[ωB97X-D3(BJ)] gaseous Ni(O2CH)2⁻, doublet, anion of: bis(formato)nickel: minimum center–ligand bond length r(Ni–O) = 2.152 angstrom, maximum centre-to-ligand Ni–O distance = 2.167 angstrom, smallest angle subtended at nickel by two bonded oxygen atoms = 62 °, maximum O-Ni-O angle = 180 °
[PBE0-D3(BJ)] gaseous Ni(mmp)2, mmp: 1-methoxy-2-methyl-2-propoxo: smallest Ni-O interatomic distance, central atom to ligand = 1.812 angstrom, longest center-to-ligand Ni-O distance = 2.097 angstrom, IAO atomic charge at the Ni centre = 1.21 e, atoms-in-molecules (AIM) charge of the central Ni atom = 1.22 e